Simulation summary

We ran GGA-PBEsol on CdPb3Se2STe (Cm) (remark: without LO-TO splitting) and found that its top zone-centre optical mode is 271 cm-1.
We ran SevenNet-l3i5 (machine-learned potential) on orthorhombic NbTiMo$_{4}$ (Cmmm) (remark: without LO-TO splitting) and found that its top zone-centre optical mode is 236 cm-1.
We ran HISS on trigonal NaInZrF$_{6}$ (P312) (remark: without LO-TO splitting) and found that its top zone-centre optical mode is 580 cm-1.
We ran DFT-LDA on trigonal Ga$_{2}$Al$_{2}$P$_{3}$As (P3m1) (remark: without LO-TO splitting) and found that its top zone-centre optical mode is 446 cm-1.
When tetragonal Ba$_{2}$Zn$_{2}$AsSbF$_{2}$ (P4mm) (uniaxially strained by -0.5% along [100]) is calculated with GGA-PBEsol (remark: without LO-TO splitting), the top zone-centre optical mode is 254 cm-1.
When NiZrO3 (R-3) (+1.5% biaxial strain in the (10-10) plane, other dimensions held) is calculated with rigid-ion Morse (force field) (remark: without LO-TO splitting), the top zone-centre optical mode is 762 cm-1.
We ran r²SCAN on tetragonal ZrTiAg (I4mm) (uniaxially strained by +1% along [100]) (remark: without LO-TO splitting) and found that its top zone-centre optical mode is 251 cm-1.
We ran GGA-PBEsol on monoclinic Ga$_{3}$In$_{2}$As$_{4}$Sb (Cm) (remark: without LO-TO splitting) and found that its top zone-centre optical mode is 251 cm-1.
We ran r²SCAN on rhombohedral AlGaN$_{2}$ (R3m) ((0001) biaxial strain, ε = +0.8%) (remark: without LO-TO splitting) and found that its top zone-centre optical mode is 794 cm-1.
When tetragonal Zr$_{2}$InAl (P4/mmm) ((100) biaxial strain, ε = -0.5%) is calculated with DFT-LDA (remark: without LO-TO splitting), the top zone-centre optical mode is 319 cm-1.
We ran r²SCAN on RbCdPO4 (I-4) (remark: without LO-TO splitting) and found that its top zone-centre optical mode is 1024 cm-1.
When tetragonal NaAlHfO$_{4}$ (I-4) is calculated with MACE-MPA-0 (machine-learned potential) (remark: without LO-TO splitting), the top zone-centre optical mode is 805 cm-1.